| Crystal | System | Method | Remark | Bond length O-Si [Å] | Bond length O-Hf (to the adsorbate) [Å] |
|---|---|---|---|---|---|
| α-cristobalite SiO2(101) with 4.9 single silanols per nm² | surface O atom (bonded to Si, and to Hf of the adsorbate; 0.3 Å below the adsorbate-free surface's top heavy atom) beside the adsorbed product of the step O-H* + HfI4 → O-HfI3* + HI, coverage 0.61 per nm² | r2SCAN+rVV10 | the product may have lower forms | 1.62 | 1.91 |